At the r²SCAN+rVV10 level, anatase TiO2 with 4 Zn for Ti and 8 Ta for Ti in 12 formula units (lowest arrangement found, stress-free, space group P-1) (remark: not checked against measurements) shows an average Ta bond length of 1.970 Å, a shortest Ta–ligand distance of 1.853 Å, an effective number of nearest neighbors around Ta of 5.7, a maximum displacement of tantalum atoms from their ideal sites of 0.10 Å, an average Zn bond length of 2.067 Å and a shortest Zn–ligand distance of 1.953 Å.